{"formula": "monoclinic Ba3 Sb4 Sn2", "sg": "C2/c", "case": "119Sn Mössbauer spectrum", "xc": "r²SCAN+rVV10", "tin isomer shift referenced to SnO₂ or CaSnO₃ [mm/s]": 2.03, "Sn quadrupole splitting [mm/s]": 0.69, "Vzz at the Sn nucleus [×10²¹ V/m²]": -7.99, "asymmetry parameter η of the Sn EFG tensor": 0.50}
{"formula": "LaMg2GaSn", "sg": "I4mm", "case": "119Sn Mössbauer spectrum", "xc": "r2SCAN meta-GGA", "tin isomer shift referenced to SnO₂ or CaSnO₃ [mm/s]": 1.85, "Sn quadrupole splitting [mm/s]": -0.88, "Vzz at the Sn nucleus [×10²¹ V/m²]": 10.6, "asymmetry parameter η of the Sn EFG tensor": 0.00}
{"formula": "monoclinic Br5 Sn1 Tl1 Zn1", "sg": "C2/c", "case": "119Sn Mössbauer spectrum", "xc": "r²SCAN+rVV10", "tin isomer shift referenced to SnO₂ or CaSnO₃ [mm/s]": 4.23, "Sn quadrupole splitting [mm/s]": 0.75, "Vzz at the Sn nucleus [×10²¹ V/m²]": -8.99, "asymmetry parameter η of the Sn EFG tensor": 0.14}
{"formula": "rhombohedral Mg3 Sc4 Sn1", "sg": "R3̄m", "case": "119Sn Mössbauer spectrum", "xc": "r2SCAN meta-GGA", "tin isomer shift referenced to SnO₂ or CaSnO₃ [mm/s]": 1.73, "Sn quadrupole splitting [mm/s]": 0.17, "Vzz at the Sn nucleus [×10²¹ V/m²]": -2.04, "asymmetry parameter η of the Sn EFG tensor": 0.28}
{"formula": "rhombohedral O8 S2 Sn1 Tl1", "sg": "R3̄", "case": "119Sn Mössbauer spectrum", "xc": "r2SCAN meta-GGA", "tin isomer shift referenced to SnO₂ or CaSnO₃ [mm/s]": 2.59, "Sn quadrupole splitting [mm/s]": 0.11, "Vzz at the Sn nucleus [×10²¹ V/m²]": -1.37, "asymmetry parameter η of the Sn EFG tensor": 0.00}
{"formula": "tetragonal Mg1 Sn4 Ti1", "sg": "I4/mcm", "case": "119Sn Mössbauer spectrum", "xc": "r2SCAN meta-GGA", "tin isomer shift referenced to SnO₂ or CaSnO₃ [mm/s]": 2.33, "Sn quadrupole splitting [mm/s]": 1.86, "Vzz at the Sn nucleus [×10²¹ V/m²]": -22.0, "asymmetry parameter η of the Sn EFG tensor": 0.36}
{"formula": "orthorhombic F11 Hf2 Sn1", "sg": "Ibam", "case": "119Sn Mössbauer spectrum", "xc": "r2SCAN meta-GGA", "tin isomer shift referenced to SnO₂ or CaSnO₃ [mm/s]": 2.31, "Sn quadrupole splitting [mm/s]": -0.31, "Vzz at the Sn nucleus [×10²¹ V/m²]": 3.72, "asymmetry parameter η of the Sn EFG tensor": 0.16}
{"formula": "monoclinic Ba3 O9 Sn2 V1", "sg": "C2/m", "case": "119Sn Mössbauer spectrum", "xc": "r2SCAN meta-GGA", "tin isomer shift referenced to SnO₂ or CaSnO₃ [mm/s]": 0.07, "Sn quadrupole splitting [mm/s]": -0.24, "Vzz at the Sn nucleus [×10²¹ V/m²]": 2.92, "asymmetry parameter η of the Sn EFG tensor": 0.02}
{"formula": "tetragonal Mn1 Ni9 Sn2", "sg": "P4/mmm", "case": "119Sn Mössbauer spectrum", "xc": "r2SCAN meta-GGA", "tin isomer shift referenced to SnO₂ or CaSnO₃ [mm/s]": 1.39, "Sn quadrupole splitting [mm/s]": -0.07, "Vzz at the Sn nucleus [×10²¹ V/m²]": 0.80, "asymmetry parameter η of the Sn EFG tensor": 0.00}
{"formula": "anatase-type SnO2", "sg": "I41/amd", "case": "119Sn Mössbauer spectrum", "xc": "r2SCAN meta-GGA", "tin isomer shift referenced to SnO₂ or CaSnO₃ [mm/s]": 0.04, "Sn quadrupole splitting [mm/s]": 0.17, "Vzz at the Sn nucleus [×10²¹ V/m²]": -2.06, "asymmetry parameter η of the Sn EFG tensor": 0.00}
{"formula": "triclinic K₄SnO₄ (potassium orthostannate)", "sg": "P1̄", "case": "119Sn Mössbauer spectrum", "xc": "r2SCAN meta-GGA", "tin isomer shift referenced to SnO₂ or CaSnO₃ [mm/s]": 0.64, "Sn quadrupole splitting [mm/s]": 0.32, "Vzz at the Sn nucleus [×10²¹ V/m²]": -3.63, "asymmetry parameter η of the Sn EFG tensor": 0.54}
{"formula": "cubic Pd4 Sb12 Sn1", "sg": "Im3̄", "case": "119Sn Mössbauer spectrum", "xc": "r²SCAN+rVV10", "tin isomer shift referenced to SnO₂ or CaSnO₃ [mm/s]": 3.19, "Sn quadrupole splitting [mm/s]": 0.00}
{"formula": "Sc6Sn2CN", "sg": "P4/mmm", "case": "119Sn Mössbauer spectrum", "xc": "r2SCAN meta-GGA", "tin isomer shift referenced to SnO₂ or CaSnO₃ [mm/s]": 1.59, "Sn quadrupole splitting [mm/s]": 0.01, "Vzz at the Sn nucleus [×10²¹ V/m²]": -0.09, "asymmetry parameter η of the Sn EFG tensor": 0.00}
{"formula": "tetragonal Ga2 Sn1 Y5", "sg": "I4/mcm", "case": "119Sn Mössbauer spectrum", "xc": "r2SCAN meta-GGA", "tin isomer shift referenced to SnO₂ or CaSnO₃ [mm/s]": 1.69, "Sn quadrupole splitting [mm/s]": -0.16, "Vzz at the Sn nucleus [×10²¹ V/m²]": 1.98, "asymmetry parameter η of the Sn EFG tensor": 0.00}
{"formula": "tetragonal Sn2 Sr3", "sg": "P4₃2₁2", "case": "119Sn Mössbauer spectrum", "xc": "r2SCAN meta-GGA", "tin isomer shift referenced to SnO₂ or CaSnO₃ [mm/s]": 1.90, "Sn quadrupole splitting [mm/s]": -1.36, "Vzz at the Sn nucleus [×10²¹ V/m²]": 16.2, "asymmetry parameter η of the Sn EFG tensor": 0.22}
{"formula": "orthorhombic Mn1 Pd8 Sn2", "sg": "Immm", "case": "119Sn Mössbauer spectrum", "xc": "r2SCAN meta-GGA", "tin isomer shift referenced to SnO₂ or CaSnO₃ [mm/s]": 1.55, "Sn quadrupole splitting [mm/s]": 0.24, "Vzz at the Sn nucleus [×10²¹ V/m²]": -2.64, "asymmetry parameter η of the Sn EFG tensor": 0.82}
{"formula": "triclinic Au1 Ga1 Sn1", "sg": "P1̄", "case": "119Sn Mössbauer spectrum", "xc": "r2SCAN meta-GGA", "tin isomer shift referenced to SnO₂ or CaSnO₃ [mm/s]": 2.55, "Sn quadrupole splitting [mm/s]": -0.43, "Vzz at the Sn nucleus [×10²¹ V/m²]": 4.86, "asymmetry parameter η of the Sn EFG tensor": 0.62}
{"formula": "cubic Ir1 Ru1 Sc1 Sn1", "sg": "F4̄3m", "case": "119Sn Mössbauer spectrum", "xc": "r2SCAN meta-GGA", "tin isomer shift referenced to SnO₂ or CaSnO₃ [mm/s]": 1.17, "Sn quadrupole splitting [mm/s]": 0.00}
{"formula": "rhombohedral Ca1 F6 Sn1", "sg": "R3̄", "case": "119Sn Mössbauer spectrum", "xc": "r2SCAN meta-GGA", "tin isomer shift referenced to SnO₂ or CaSnO₃ [mm/s]": -0.37, "Sn quadrupole splitting [mm/s]": 0.03, "Vzz at the Sn nucleus [×10²¹ V/m²]": -0.41, "asymmetry parameter η of the Sn EFG tensor": 0.00}
{"formula": "orthorhombic Al1 Nb6 Sn1", "sg": "Amm2", "case": "119Sn Mössbauer spectrum", "xc": "r2SCAN meta-GGA", "tin isomer shift referenced to SnO₂ or CaSnO₃ [mm/s]": 1.45, "Sn quadrupole splitting [mm/s]": 0.08, "Vzz at the Sn nucleus [×10²¹ V/m²]": -0.91, "asymmetry parameter η of the Sn EFG tensor": 0.10}
{"formula": "orthorhombic Bi1 Sn1", "sg": "Fmmm", "case": "119Sn Mössbauer spectrum", "xc": "r²SCAN+rVV10", "tin isomer shift referenced to SnO₂ or CaSnO₃ [mm/s]": 2.58, "Sn quadrupole splitting [mm/s]": -0.51, "Vzz at the Sn nucleus [×10²¹ V/m²]": 5.69, "asymmetry parameter η of the Sn EFG tensor": 0.71}
{"formula": "orthorhombic Mn2 Rh3 Sn1", "sg": "Cmmm", "case": "119Sn Mössbauer spectrum", "xc": "r2SCAN meta-GGA", "tin isomer shift referenced to SnO₂ or CaSnO₃ [mm/s]": 1.29, "Sn quadrupole splitting [mm/s]": 0.24, "Vzz at the Sn nucleus [×10²¹ V/m²]": 2.55, "asymmetry parameter η of the Sn EFG tensor": 0.98}
{"formula": "SrSnSeS", "sg": "Pmm2", "case": "119Sn Mössbauer spectrum", "xc": "r²SCAN+rVV10", "tin isomer shift referenced to SnO₂ or CaSnO₃ [mm/s]": 3.59, "Sn quadrupole splitting [mm/s]": 0.15, "Vzz at the Sn nucleus [×10²¹ V/m²]": -1.79, "asymmetry parameter η of the Sn EFG tensor": 0.00}
{"formula": "orthorhombic As2 K2 Na1 Sn1", "sg": "Ibam", "case": "119Sn Mössbauer spectrum", "xc": "r²SCAN+rVV10", "tin isomer shift referenced to SnO₂ or CaSnO₃ [mm/s]": 2.68, "Sn quadrupole splitting [mm/s]": -0.12, "Vzz at the Sn nucleus [×10²¹ V/m²]": 1.44, "asymmetry parameter η of the Sn EFG tensor": 0.47}